[PBE+D3(BJ)] Sn3PbI8 (space group P-3m1): density ρ = 5.381 g/cc, mean nearest-neighbour (NN) spacing = 3.193 Å, lattice parameter a = 8.984 Å, length of lattice vector c = 6.969 Å, average distance d_avg from Pb to the 6 nearest atoms = 3.233 Å, average distance d_avg from Sn to the 6 nearest atoms = 3.189 Å
[r2SCAN] ordered Ta0.25Nb0.75N (space group C2): density ρ = 9.860 g/cc, mean nearest-neighbour (NN) spacing = 2.216 Å, lattice parameter a = 4.108 Å, b lattice parameter = 10.29 Å, length of lattice vector c = 4.108 Å, β (conventional cell) = 90.04 deg